Simulation summary

Task: estimate the PBEsol ΔSCF on HSE06 geometries result for a Si atom (bonded to 3 Si at 2.36 to 2.41 Å; 2.1 Å from the defect's centre; 3.2 Å into the Si from the interface) at a Si vacancy (charge -2; 4.8 Å into the Si from the interface) in a stack of SiO2 film on the Si(110) substrate (remark: atoms' shifts narrowly missed their lab check; one small model of the interface; the frozen core made Si's shifts 12% too large in test molecules).
Answer: defect-induced shift in the Si 2p binding energy of the same atom -0.90 eV, Si 2p core-level shift in the initial-state approximation, with respect to the same atom in the absence of the defect -0.74 eV and screening part of the defect-induced Si 2p core-level shift (same atom, with vs. without the defect) -0.16 eV